Simulation summary

r²SCAN+rVV10 run on SiH2(NEt2)2 adsorbed on amorphous SiO2 with 4.1 OH per nm², molecular adsorbate, areal density 0.69 nm⁻² (remark: one small patch, and a learned potential made the glass; the surface is metastable, as it has a lower form) finished: substrate deformation energy E_def,sub = 0.19 eV, adsorbate deformation energy = 0.17 eV, interaction energy of the strained adsorbate and surface in the distortion/interaction analysis = -1.52 eV, adsorption energy contribution from nonlocal vdW correlation = -0.67 eV